* Ga6SbAs5 (space group P31m), neutral As vacancy (site 1 of 2), 36-atom cell, from the pure elements: SevenNet-0 (machine-learned potential) formation energy 2.32 eV
* triclinic Ge3SSeTe (space group P1, #1), neutral Te vacancy defect (Vac_Te) (site 2 of 2), 36-site supercell, all Δμ = 0 relative to the elemental phases: MS-PBEl (remark: doubtful: it includes the strain energy of another functional's geometry) formation energy 1.60 eV
* Pd$_5$CuAs (space group P4/mmm), neutral $\mathrm{Cu_{Pd}}$ center (12-fold site), 28-atom cell, from the pure elements: PET-OMat-S (machine-learned potential) formation energy 0.08 eV
* HfNb$_2$TiO$_8$ (space group Pmm2), neutral $\mathrm{V_{Nb}}$ center (site 1 of 2), 24-atom cell, from the pure elements: PBEsol formation energy 4.54 eV
* LaB$_2$C (space group R-3m), neutral $\mathrm{V_{La}}$ center (3-fold site), 48-atom cell, from the pure elements: TM (remark: doubtful: it includes the strain energy of another functional's geometry) formation energy 5.45 eV
* AgCu$_2$Al (space group P4mm), neutral $\mathrm{V_{Ag}}$ center, 32-atom cell, from the pure elements: MS-PBEl (remark: doubtful: it includes the strain energy of another functional's geometry) formation energy 1.10 eV
* Zr$_3$AlO (space group Cmcm), neutral $\mathrm{H_{i}}$ center, 30-atom cell, from the pure elements: r²SCAN formation energy -0.62 eV
* ZnAl (space group P4/nmm), neutral $\mathrm{O_{i}}$ center, 32-atom cell, Al-rich: SevenNet-0 (machine-learned potential) formation energy -3.20 eV
* BaIrSbO$_6$ (space group P312), neutral $\mathrm{V_{O}}$ center, 27-atom cell, from the pure elements: PBEsol formation energy 2.89 eV
* La2Au4AgGe3 (space group P-4m2), neutral Ge-on-Au antisite (site 2 of 3), 30-atom cell, from the pure elements: r²SCAN+rVV10+SOC (remark: doubtful: it includes the strain energy of another functional's geometry) formation energy 0.85 eV
* Hg$_3$Zn$_3$S$_4$Se$_2$ (space group Pmm2), neutral $\mathrm{S_{Se}}$ center (next to 4 Hg), 24-atom cell, from the pure elements: PBEsol formation energy -0.06 eV
* Ag$_6$Cu (space group R-3), neutral $\mathrm{Cu_{Ag}}$ center, 28-atom cell, Cu-rich: PBEsol formation energy 0.35 eV
* La$_2$YScO$_6$ (space group Pm), neutral $\mathrm{V_{La}}$ center (site 2 of 2), 30-atom cell, from the pure elements: HSE06 (remark: doubtful: it includes the strain energy of another functional's geometry) formation energy 11.31 eV
* Ba2Mg6Ge3 (space group P31m), neutral Ba vacancy, 33-atom cell, from the pure elements: r²SCAN-L (remark: doubtful: it includes the strain energy of another functional's geometry) formation energy 2.88 eV
* RbScCr$_2$O$_8$ (space group C2/m), neutral $\mathrm{Sc_{Cr}}$ center, 36-atom cell, from the pure elements: r²SCAN (remark: doubtful) formation energy 1.12 eV
* Sr$_2$Zr$_2$Sb$_2$OF$_2$ (space group I4/mmm), neutral $\mathrm{F_{i}}$ center, 36-atom cell, from the pure elements: PBEsol formation energy -3.17 eV
* Hf4GaAlN2 (space group P-6m2), neutral Ga-on-Al antisite, 32-atom cell, from the pure elements: PBEsol formation energy -0.19 eV
* ordered AgTe$_{0.5}$S$_{0.5}$ (space group Cmc2$_1$), neutral $\mathrm{V_{Ag}}$ center (next to 2 S), 32-atom cell, from the pure elements: LDA (remark: doubtful: it includes the strain energy of another functional's geometry) formation energy 0.30 eV
* ordered In$_{0.75}$Ga$_{0.25}$P (space group R3m), neutral $\mathrm{V_{Ga}}$ center (site 1 of 2), 48-atom cell, from the pure elements: r²SCAN (remark: doubtful: it includes the strain energy of another functional's geometry) formation energy 4.69 eV
* MnRuCoSn (space group F-43m), neutral Ru-on-Co antisite, 32-atom cell, from the pure elements: PBEsol formation energy -0.13 eV
* Pt3Cu (space group Cmmm), neutral Cu vacancy, 32-atom cell, Pt-rich: r²SCAN+D3(BJ)-ATM formation energy 0.60 eV
* Ti$_2$MoAu (space group P4/mmm), neutral $\mathrm{Mo_{Ti}}$ center, 32-atom cell, from the pure elements: HSE06 (remark: doubtful: it includes the strain energy of another functional's geometry) formation energy 1.08 eV
* Ti$_2$NbRu$_6$Al$_3$ (space group P-3m1), neutral $\mathrm{Nb_{Ru}}$ center (next to 4 Al, 3 Nb and 1 Ti), 36-atom cell, from the pure elements: r²SCAN formation energy 1.76 eV
* Sr$_2$RuAlO$_6$ (space group Fm-3m), neutral $\mathrm{V_{Sr}}$ center, 40-atom cell, from the pure elements: r²SCAN (remark: not the ground state) formation energy 8.42 eV
* SrSnF$_6$ (space group P312), neutral $\mathrm{Li_{i}}$ center, 24-atom cell, from the pure elements: SevenNet-l3i5 (machine-learned potential) formation energy -2.23 eV
* MgZnGa$_2$Al$_2$O$_8$ (space group Imm2), neutral $\mathrm{H_{i}}$ center, 28-atom cell, from the pure elements: HSE06 formation energy 3.12 eV
* PtAu4 (space group I4/m), neutral Au-on-Pt antisite, 30-atom cell, Pt-rich: OFR2 (remark: doubtful: it includes the strain energy of another functional's geometry) formation energy -0.22 eV
* WTi3O8 (space group P2/m), neutral Ti vacancy (site 2 of 2), 24-atom cell, from the pure elements: PBEsol formation energy 6.28 eV
* La$_2$Pd$_4$InGe$_3$ (space group P-4m2), neutral $\mathrm{O_{i}}$ center, 30-atom cell, from the pure elements: TM (remark: doubtful: it includes the strain energy of another functional's geometry) formation energy -2.68 eV
* Zn$_2$SnAs$_3$ (space group Cc), neutral $\mathrm{V_{Zn}}$ center (site 1 of 2), 36-atom cell, from the pure elements: r²SCAN+rVV10 (remark: doubtful: it includes the strain energy of another functional's geometry) formation energy 0.80 eV
* La$_4$BiAs$_2$ (space group P2$_1$/m), neutral $\mathrm{As_{i}}$ center, 28-atom cell, from the pure elements: SevenNet-l3i5 (machine-learned potential) formation energy -0.87 eV
* MnAu$_5$Al (space group P4/mmm), neutral $\mathrm{Au_{Mn}}$ center, 28-atom cell, from the pure elements: rMS-RPBEl (remark: doubtful: it includes the strain energy of another functional's geometry) formation energy 0.89 eV